With HSE12+SOC, we obtain for a (110) slab of Ca₃BaGe₂ in Pmc2₁, #26 (4.3 Å slab) a calculated energy gap of 0.24 eV.

With rev-vdW-DF2, we obtain for a (100) slab of RuO₂ in C2/m, #12 (20.7 Å slab) a calculated energy gap of 0.00 eV. Experimentally, bulk RuO2 (rutile, P42/mnm) has a band gap of 0 eV (metallic, no gap).

With HSE, we obtain for NbRbCl₆ in R-3, #148 a calculated energy gap of 3.48 eV.

Calculations on a (11-20) slab of PtBaTe in P6₃/mmc, #194 (6.9 Å slab) with r²SCAN yield a calculated energy gap of 0.67 eV.

With HSE, we obtain for the (110) surface of VMo in Fd-3m (4.3 Å film) a calculated energy gap of 0.00 eV.

With HSE, we obtain for Zn₂HgS₃ in Cmc2₁, #36 a calculated energy gap of 1.83 eV.

With r²SCAN, we obtain for a (010) slab of AlGaBAs₃ in Cm, #8 (3.8 Å slab) a calculated energy gap of 1.95 eV.

With HSE, we obtain for TaMnCoAl in F-43m a calculated energy gap of 1.48 eV.